Calculated properties

sapphire (alumina), V(Al)–Hf(Al), charge 0, spin 1, about C1 symmetry, nucleus: Al with 6 O at 1.84 to 1.99 Å, 3.38 Å from the atom with the most spin by PBEsol on HSE06 geometries (remark: the isotropic part lacks core polarization) => ²⁷Al isotropic hyperfine coupling constant -8.37 MHz, ²⁷Al anisotropic hyperfine constant b (A∥ = a + 2b) 0.41 MHz
wurtzite AlN (P63mc), Ti on Al's site next to interstitial H, charge +1, spin 1/2, about Cs symmetry, nucleus: Al with 4 N at 1.88 to 1.90 Å, 3.21 Å from the atom with the most spin by PBEsol on HSE06 geometries (remark: this charge is never the stable one; the isotropic part lacks core polarization) => ²⁷Al isotropic hyperfine coupling constant 19.5 MHz, ²⁷Al anisotropic hyperfine constant b (A∥ = a + 2b) 1.48 MHz
anatase TiO2 (I41/amd), Al on Ti's site next to interstitial H, charge +1, spin 1/2, about Cs symmetry, nucleus: Al with 6 O at 1.84 to 1.98 Å, part of the defect, 1.92 Å from the atom with the most spin by HSE (remark: a lower, rearranged state exists; the isotropic part lacks core polarization) => ²⁷Al isotropic hyperfine coupling constant -19.9 MHz, ²⁷Al anisotropic hyperfine constant b (A∥ = a + 2b) 1.16 MHz